hexagonal delafossite YCuO2, tantalum substituting for yttrium, 12.5% Ta doping; DFT-PBEsol (remark: doubtful); net spin moment of the cell 0.125 μB; largest spin moment on one atom 0.114 μB